Computed values

| Compound | Space group | System | Theory | Remark | Result |
|---|---|---|---|---|---|
| gas-phase reaction ZnI2 → ZnI + I | - | - | a collision-limit estimate on PBE0-D3(BJ) with Lindemann falloff | not checked against measurements | log10 of the upper-bound rate coefficient in s⁻¹ (300 °C, 100 Pa N2 buffer gas) -16.4 |
| zinc-blende GeSi | F-43m | interstitial Cr | r2SCAN with HSE06 band edges | a lower state may be missing; unreliable, as a larger cell changes the relaxation energy greatly | mean phonon energy of the q → q + 1 hole-capture transition with q = 0 37 meV |
| Ge | P63/mmc | C on Ge's site at the I3 (T2) stacking fault on (0001), charge 0 | HSE06 on r2SCAN geometries (VASP) | not checked against measurements | E_seg at the site nearest the fault plane, negative for binding 0.004 eV; minimum segregation energy among sites near the fault, negative if attractive -0.036 eV |
| polar orthorhombic (Pca21) HfO2 with Mg on 3.12% of the cation sites and compensating vacancies on 1.56% of the O sites | - | (001) film at +2% biaxial strain, one quasi-random Hf31MgO63 cell, single domain, axis 1 the long one and 3 along the polarization as counted from fluorite | LDA | not checked against measurements | C11 315 GPa; C22 379 GPa; C33 362 GPa; C23 116 GPa; C13 96 GPa; C12 103 GPa |
| amorphous SiO2 with 4.1 OH per nm² | - | reaction O-H* + Al(iBu)3 → O-Al(iBu)2* + isobutane (Al(iBu)3 = triisobutylaluminium), 1.45 nm² cell | HSE06-D3(BJ)//r2SCAN+rVV10 | r2SCAN+rVV10 missed its lab check on barriers; one patch of a glass that a learned potential made; the adsorbed and transition states count from slightly different forms of the surface; the reference surface relaxed to a lower form; the slab has a lower form | activation energy Ea referenced to the adsorbed state 0.45 eV |
| bare Ru(0001) slab | - | reaction Hf(OtBu)4 → C16H35HfO4* + H* (by C-H scission; Hf(OtBu)4 = tetrakis(tert-butoxo)hafnium) at a full inhibitor layer of acetic acid (bound by AcOH → C2H3O2* + ½ H2; 7.6 per nm²), less one molecule per cell,, 1.57 nm² slab cell, gas phase at 10 Pa | transition-state theory on rev-vdW-DF2//r2SCAN+rVV10 | not checked against measurements; assumes that the H is carried off; with estimated vibrations | log10 of the net rate per site in s⁻¹ at 150 °C, ignoring competing reactions -23.0; log10 of the net rate per site in s⁻¹ at 250 °C, ignoring competing reactions -19.7; log10 of the net rate per site in s⁻¹ at 350 °C, ignoring competing reactions -17.5 |
| CH3C(O)CHC(CH2)O adsorbed on Ni/Si-terminated NiSi(111) | - | - | r2SCAN+rVV10//rev-vdW-DF2 | the same calculation in rev-vdW-DF2 missed its lab check | ΔEf (vs. CH4(g), H2O(g), H2(g)) 3.82 eV |
| gaseous Mo(NtBu)2(OH) | - | name: bis(tert-butylimido)(hydroxo)molybdenum | ωB97M-V//ωB97X-D3(BJ) | - | Mo 4d weight in the excess-electron MO of the relaxed anion 66 %; Mo 5s weight in the excess-electron MO of the relaxed anion 29 %; root-mean-square radius of the excess electron's orbital at the optimized anion geometry 1.6 Å |
| a-Si:H with 10 at.% H (H12Si108 model) | - | reaction Si-Si + HF → Si-F + H-Si of one molecule with one Si-Si bond, cleaving one typical 2.36 Å bond, attacked Si 4-fold and leaving Si 4-fold coordinated by Si, angles to the bond at the leaving atom 88°, 102° and 111° | transition-state theory on r2SCAN+rVV10 | not checked against measurements; a learned potential made the glass; may be several orders of magnitude too high; the highest of 2 saddles; no tunnelling or back reaction | log10(k/s⁻¹) at 25 °C, with the molecule already next to the bond -2.0 |
| gaseous SnF2(OH) | - | name: difluoro(hydroxo)tin | PBE0-D3(BJ)//ωB97X-D3(BJ) | not checked against measurements | vertical ionisation energy (VIE) 10.39 eV; adiabatic ionization energy (AIE) 9.41 eV; vertical electron affinity 2.93 eV; EA_adiab 3.61 eV; vertical detachment energy (VDE) of the anion 4.15 eV |
| aqueous cleavage of the B-N bond of B(NH2)(OH)-NHB(NH2)2 (a cluster model of boron nitride) by F⁻ | - | with 3 extra explicit water molecules and 1 M etchant, via an associative route | PBE0-D3(BJ)/SMD//B3LYP-D4 | this method missed its lab check; the change with temperature is unreliable | log₁₀(k_TST/s⁻¹) per bond (80 °C, [etchant] = 1 M) -2.6 |
| F-terminated Si(111) (one F per surface Si atom) | - | etch step (*Si)3SiF + HCl(g) → (*Si)2SiClF + *SiH (HCl breaking the Si-Si back bond), lateral cell size: 1.15 nm² | transition-state theory on rev-vdW-DF2//r2SCAN+rVV10 | r2SCAN+rVV10 missed its lab check on barriers | common logarithm of the rate in s⁻¹ per empty site for crossing the barrier from the gas at 1 Torr and 25 °C -23.0; common logarithm of the rate in s⁻¹ per empty site for crossing the barrier from the gas at 1 Torr and 250 °C -11.8; common logarithm of the rate in s⁻¹ per empty site for crossing the barrier from the gas at 1 Torr and 600 °C -5.7 |
| bare Pt(111) slab | - | tetrakis(dimethylamido)hafnium adsorbed on a full inhibitor layer of ethanol (bound by EtOH → C2H5O* + ½ H2; 4.2 per nm²), 1.67 nm² periodic slab model | r2SCAN+rVV10 | the reference layer relaxed to a lower form | smallest separation between an Hf atom of the molecule and an O atom of an inhibitor 2.43 Å; elevation of the precursor's Hf above the highest non-hydrogen atom of the undisturbed layer 1.9 Å; Bader net charge of the adsorbate 0.56 e |
| amorphous Ga2O3 | - | O atom (bonded to 3 Ga; 2.89 Å from the defect) at interstitial H (charge -1; as H on metal; nearest metals Ga at 1.6 Å, Ga at 2.8 Å, Ga at 2.9 Å, Ga at 3.0 Å and Ga at 3.2 Å) | HSE06 on r2SCAN geometries | such values missed their lab check; a learned potential made the glass; usually not the lowest form at this charge | ¹⁷O NMR quadrupolar coupling parameter C_Q 5.01 MHz |
| borosilicate glass with an atomic ratio B:Si = 4:15 (modeled as Si30B8O72) | - | reaction B-O + HF → B-F + H-O of one molecule with one B-O bond, attack at the B of one BO3 unit, 1.38 Å bond picked for low final-state energy, leaving O shared by 2 B with a bridging angle of 130° | r2SCAN+rVV10 | this method missed its lab check on reaction energies; the glass is a bond-switching model | ΔrE relative to the infinitely separated molecule and glass, negative if exoergic -1.04 eV |
| reaction WO2(NH2)(g) + e⁻ → WO(NH2)⁺(g) + O⁻(g) + e⁻ | - | - | CCSD(T)//ωB97X-D3(BJ) | not checked against measurements; a ground state's spin is unsure | thermochemical threshold at 0 K 13.78 eV |